- missing O atom with S added, near the boundary of amorphous HfO2 on amorphous SiO2, 0.3 Å into the amorphous HfO2 from interface 1: HSE06 (remark: one site in one model; this method missed its lab check) isotropic 177Hf hyperfine splitting constant of the atom bearing the most spin density, in the -1 charge state -37.7 MHz